Computed values

the Pt2Si(101)/PtTe(0001) interface was studied in r2SCAN+rVV10, where its interfacial work of separation equals 1.75 J m-2, its closest atomic contact across the interface equals 2.60 angstrom and its contact potential difference Φ(Pt2Si) − Φ(PtTe) equals 0.0707 eV. Fm-3m Cu(110) on P42/nmc ZrO2(101), fit 2 was studied in r2SCAN+rVV10 (remark: this method failed a lab check: work of separation), where its interfacial work of separation equals 1.08 J m-2. Pnma GeSe(100) on Pna21 BeSiN2(120) was studied in r2SCAN+rVV10 with HSE06 band edges, where its valence-band edge of GeSe above that of BeSiN2 equals 2.48 eV and its conduction-band edge of GeSe above that of BeSiN2 equals -2.69 eV. Within r2SCAN+rVV10, the Pr2O2S(0001)/GaAs(111)B interface is found to have an interfacial work of separation of 0.985 J m-2, a closest atomic contact across the interface of 1.83 angstrom and an interfacial dipole energy of -0.786 eV. Fm-3m Ag(110) on Pbcm TlF(100) was studied in r2SCAN+rVV10 (remark: this method failed a lab check: work of separation), where its interfacial work of separation equals 0.623 J m-2. Within r2SCAN+rVV10 with HSE06 band edges, a Pt(100) contact to cubic CdSe(110), lattice match 2 (remark: this method failed a lab check: a barrier's change between two metals on one substrate) is found to have an electron barrier height of 0.183 eV and a hole barrier height of 1.21 eV. Experiment gives Pt on CdSe a Schottky barrier for electrons of 0.37 eV (300 K). the cubic GeTe(100)/AlN(10-10) interface was studied in r2SCAN+rVV10, where its interfacial work of separation equals 1.10 J m-2, its closest atomic contact across the interface equals 2.01 angstrom and its interfacial dipole energy equals 0.687 eV. Within r2SCAN+rVV10, the MoB(001)/ThP(100) interface is found to have an interfacial work of separation of 2.30 J m-2, a closest atomic contact across the interface of 2.08 angstrom and a contact potential difference Φ(MoB) − Φ(ThP) of 1.84 eV.